Computed values

| Compound | Symmetry | Theory | Remark | E_mix (ref. CsAuF4 and RbAuF4, both Immm) [meV atom⁻¹] |
|---|---|---|---|---|
| cesium rubidium gold fluoride CsRbAu2F8 | Imm2 | HSE06 hybrid DFT | doubtful: it includes the strain energy of another functional's geometry | 2.256 |